| compound | space group | method | result |
|---|---|---|---|
| TaRhCu2 | No. 119 | HSE03 | density of electronic states g(E) within roughly 0.4 eV on either side of the Fermi level 0.481 states/eV per atom |
| Co4PtNi15 | No. 123 | HSE | density of electronic states g(E) within roughly 0.4 eV on either side of the Fermi level 0.372 states/eV per atom; spin polarization near EF -42.99 %; maximum site-projected spin moment 2.320 μB |